Computed values

1. CaBeAsF (space group P4/nmm): r2SCAN shifted to the HSE06 gap calculated absorption onset relative to the band gap 0.96 eV, direct optical absorption onset E_onset at 10 μm⁻¹ 3.38 eV, direct absorption coefficient at 589 nm 0.038 per μm, ideal solar cell efficiency for a 0.5 μm thick absorber with direct absorption only 7.3 %
2. CsPuP2S7 (space group P2_1/c): r2SCAN+rVV10 C46 1.7 GPa
3. La2FeSn2 (space group C2/m): DFT-r2SCAN average QTAIM charge of La 1.31 e, average QTAIM charge of Fe -0.16 e, average QTAIM charge of Sn -1.23 e
4. intermetallic MgRh2Ir (space group Imm2): DFT-r2SCAN mean imaginary dielectric constant ε₂ due to interband transitions at wavelengths of 800 to 2500 nm 59